Simulation summary

formula & space group & case & method & result \\
\hline
GeZr2S3Se3 & P3m1 & +1.5% biaxial strain in the (10-10) plane, other dimensions held & rVV10 & strain energy per atom 2.655 meV per atom; half-trace of the in-plane stress tensor (compression negative) 1.161 GPa \\
ZnCu3O4 & Pm-3m & - & HSE06+D3(BJ) & V/N 9.1 A^3/atom \\
intermetallic BaHgGa2Al & I-4m2, no. 119 & - & optPBE-vdW & density of states N(E) averaged over approximately EF ± 0.2 eV 0.370 states/eV per atom \\
intermetallic SrZrPt2Zn2 & P-3m1, no. 164 & - & PET-OMAD-S (machine-learned potential) & softest optical mode frequency at q = 0 (negative if unstable) 69.44 cm-1 \\
FeCu2Ga4 & I4/mmm & -2% biaxial strain in the (100) plane & HSE06 & density of states N(E) averaged over approximately EF ± 0.2 eV 0.319 states/eV per atom; strain energy per atom 9.074 meV per atom; half-trace of the in-plane stress tensor (compression negative) -5.395 GPa \\
Ba3Sr3Zn2 & Immm & - & r2SCAN & ρ 3.690 g cm⁻³; average nearest-neighbor distance 3.592 Å; a-axis lattice constant 5.779 Å; b-axis lattice constant 5.795 Å; lattice parameter c 21.65 Å; average bond length from Sr to its 12 closest atoms 4.116 Å \\
zirconium iridium phosphide ZrIrP & F-43m, no. 216 & - & PBEsol & softest optical mode frequency at q = 0 (negative if unstable) 205.6 cm-1; birefringence (ne − no) 0.000 \\
intermetallic NbRhCo4 & F-43m, no. 216 & - & LDA & net magnetic moment μ 0.92 μB per atom \\